DFT results

LAK + Boltzmann transport with a constant mean free path gives Nb7As4 [C2/m, #12] (r2SCAN-relaxed structure, b < c < a) (remark: not checked against measurements) an orbital magnetoresistance with the field perpendicular to the current (three-axis average, field × mean free path = 100 T nm) of 5.9 %, an orbital magnetoresistance with the field perpendicular to the current (three-axis average, field × mean free path = 1000 T nm) of 110 %, an orbital contribution to the longitudinal magnetoresistance at Bλ = 100 T nm, averaged over x, y and z of 3.5 % and an orbital contribution to the longitudinal magnetoresistance at Bλ = 1000 T nm, averaged over x, y and z of 53 %.
r2SCAN + Boltzmann transport with a constant mean free path gives Hf5NiSn3 [P6_3/mcm, #193] (DFT-r2SCAN optimised crystal structure) (remark: not checked against measurements) an orbital magnetoresistance with the field perpendicular to the current (three-axis average, field × mean free path = 100 T nm) of 4.6 %, an orbital magnetoresistance with the field perpendicular to the current (three-axis average, field × mean free path = 1000 T nm) of 99 %, an orbital contribution to the longitudinal magnetoresistance at Bλ = 100 T nm, averaged over x, y and z of 2.7 % and an orbital contribution to the longitudinal magnetoresistance at Bλ = 1000 T nm, averaged over x, y and z of 40 %.
HSE06 + Boltzmann transport with a constant mean free path gives BaCd [Pm-3m] (r2SCAN structure) (remark: not checked against measurements) an orbital magnetoresistance with the field perpendicular to the current (three-axis average, field × mean free path = 100 T nm) of 0.42 %, an orbital magnetoresistance with the field perpendicular to the current (three-axis average, field × mean free path = 1000 T nm) of 24 %, an orbital contribution to the longitudinal magnetoresistance at Bλ = 100 T nm, averaged over x, y and z of 0.048 % and an orbital contribution to the longitudinal magnetoresistance at Bλ = 1000 T nm, averaged over x, y and z of 1.8 %.
HSE06 + Boltzmann transport with a constant mean free path gives tetragonal NiZn (DFT-r2SCAN optimised crystal structure) (remark: not checked against measurements) an orbital magnetoresistance with the field perpendicular to the current (three-axis average, field × mean free path = 100 T nm) of 0.48 %, an orbital magnetoresistance with the field perpendicular to the current (three-axis average, field × mean free path = 1000 T nm) of 15 %, an orbital contribution to the longitudinal magnetoresistance at Bλ = 100 T nm, averaged over x, y and z of 0.089 % and an orbital contribution to the longitudinal magnetoresistance at Bλ = 1000 T nm, averaged over x, y and z of 2.0 %.
PBEsol + Boltzmann transport with a constant mean free path gives B1 NbC (DFT-r2SCAN optimised crystal structure) (remark: not checked against measurements) an orbital magnetoresistance with the field perpendicular to the current (three-axis average, field × mean free path = 100 T nm) of 0.28 %, an orbital magnetoresistance with the field perpendicular to the current (three-axis average, field × mean free path = 1000 T nm) of 11 %, an orbital contribution to the longitudinal magnetoresistance at Bλ = 100 T nm, averaged over x, y and z of 0.096 % and an orbital contribution to the longitudinal magnetoresistance at Bλ = 1000 T nm, averaged over x, y and z of 3.2 %.
LAK + Boltzmann transport with a constant mean free path gives SrPd2Bi2 [P4/nmm, #129] (DFT-r2SCAN optimised crystal structure) (remark: not checked against measurements; without dispersion, so weakly bound layers or chains may lie too far apart) an orbital magnetoresistance with the field perpendicular to the current (three-axis average, field × mean free path = 100 T nm) of 3.4 %, an orbital magnetoresistance with the field perpendicular to the current (three-axis average, field × mean free path = 1000 T nm) of 77 %, an orbital contribution to the longitudinal magnetoresistance at Bλ = 100 T nm, averaged over x, y and z of 1.3 % and an orbital contribution to the longitudinal magnetoresistance at Bλ = 1000 T nm, averaged over x, y and z of 16 %.
r2SCAN + Boltzmann transport with a constant mean free path predicts that CsCl-type HfOs (DFT-r2SCAN optimised crystal structure) (remark: not checked against measurements) has an orbital magnetoresistance with the field perpendicular to the current (three-axis average, field × mean free path = 100 T nm) of 1.4 %, an orbital magnetoresistance with the field perpendicular to the current (three-axis average, field × mean free path = 1000 T nm) of 60 %, an orbital contribution to the longitudinal magnetoresistance at Bλ = 100 T nm, averaged over x, y and z of 0.17 % and an orbital contribution to the longitudinal magnetoresistance at Bλ = 1000 T nm, averaged over x, y and z of 2.2 %.
HSE06 + Boltzmann transport with a constant mean free path predicts that TiP-type ZrAs [P6_3/mmc, #194] (DFT-r2SCAN optimised crystal structure) (remark: not checked against measurements) has an orbital magnetoresistance with the field perpendicular to the current (three-axis average, field × mean free path = 100 T nm) of 4.4 %, an orbital magnetoresistance with the field perpendicular to the current (three-axis average, field × mean free path = 1000 T nm) of 110 %, an orbital contribution to the longitudinal magnetoresistance at Bλ = 100 T nm, averaged over x, y and z of 2.4 % and an orbital contribution to the longitudinal magnetoresistance at Bλ = 1000 T nm, averaged over x, y and z of 38 %.
PBEsol + Boltzmann transport with a constant mean free path predicts that Ca2InN [Cmcm, #63] (r2SCAN-relaxed structure, a < c < b) (remark: not checked against measurements) has an orbital magnetoresistance with the field perpendicular to the current (three-axis average, field × mean free path = 100 T nm) of 1.7 %, an orbital magnetoresistance with the field perpendicular to the current (three-axis average, field × mean free path = 1000 T nm) of 63 %, an orbital contribution to the longitudinal magnetoresistance at Bλ = 100 T nm, averaged over x, y and z of 0.46 % and an orbital contribution to the longitudinal magnetoresistance at Bλ = 1000 T nm, averaged over x, y and z of 14 %.
r2SCAN + spin-orbit coupling + Boltzmann transport with a constant mean free path gives inverse perovskite Ti3InC (DFT-r2SCAN optimised crystal structure) (remark: not checked against measurements) an orbital magnetoresistance with the field perpendicular to the current (three-axis average, field × mean free path = 100 T nm) of 0.23 %, an orbital magnetoresistance with the field perpendicular to the current (three-axis average, field × mean free path = 1000 T nm) of 16 %, an orbital contribution to the longitudinal magnetoresistance at Bλ = 100 T nm, averaged over x, y and z of 0.020 % and an orbital contribution to the longitudinal magnetoresistance at Bλ = 1000 T nm, averaged over x, y and z of 0.81 %.
HSE06 + Boltzmann transport with a constant mean free path gives delta-TaN [Fm-3m, #225] (DFT-r2SCAN optimised crystal structure) (remark: not checked against measurements; the lattice has imaginary phonons at 295 K in one or more functionals) an orbital magnetoresistance with the field perpendicular to the current (three-axis average, field × mean free path = 100 T nm) of 1.6 %, an orbital magnetoresistance with the field perpendicular to the current (three-axis average, field × mean free path = 1000 T nm) of 26 %, an orbital contribution to the longitudinal magnetoresistance at Bλ = 100 T nm, averaged over x, y and z of 0.34 % and an orbital contribution to the longitudinal magnetoresistance at Bλ = 1000 T nm, averaged over x, y and z of 6.2 %.
r2SCAN + Boltzmann transport with a constant mean free path gives thiospinel CuRh2S4 (DFT-r2SCAN optimised crystal structure) (remark: not checked against measurements) an orbital magnetoresistance with the field perpendicular to the current (three-axis average, field × mean free path = 100 T nm) of 2.5 %, an orbital magnetoresistance with the field perpendicular to the current (three-axis average, field × mean free path = 1000 T nm) of 70 %, an orbital contribution to the longitudinal magnetoresistance at Bλ = 100 T nm, averaged over x, y and z of 1.2 % and an orbital contribution to the longitudinal magnetoresistance at Bλ = 1000 T nm, averaged over x, y and z of 22 %.